First-principles data

According to r²SCAN+rVV10, MoCuTe2S6 (P-1, triclinic) has a density of 4.33 g/cm³, an energy above competing phases of 59 meV/atom, a cohesive energy of 3.66 eV/atom and a states at Fermi level of 0.14 per eV per atom.
According to r²SCAN+rVV10, Bi8Sm13Na19O40 (P1, triclinic) has a density of 6.57 g/cm³ and an energy above competing phases of 42 meV/atom.